First-principles data

compound	case	theory	remark	result
InAlP2 (P-4m2) with Ge on 3.12% of the P sites (6.8×10²⁰ cm⁻³)	ordered alloy, periodic array of neutral dopants, at the undoped r2SCAN lattice, no spin-orbit coupling	r2SCAN	not checked against measurements	net magnetisation per impurity atom 0.99 Bohr magnetons; atom-resolved magnetic moment M(Ge) 0.18 Bohr magnetons; magnetic moment on the neighbours of Ge 0.11 Bohr magnetons
MgZnO2 (Pmc21) with Nb on 12.5% of the Mg sites (2.6×10²¹ cm⁻³)	ordered alloy, periodic array of neutral dopants, at the undoped r2SCAN lattice, no spin-orbit coupling	r2SCAN	not checked against measurements	net magnetisation per impurity atom 2.05 Bohr magnetons; atom-resolved magnetic moment M(Nb) 1.48 Bohr magnetons; magnetic moment on the neighbours of Nb 0.11 Bohr magnetons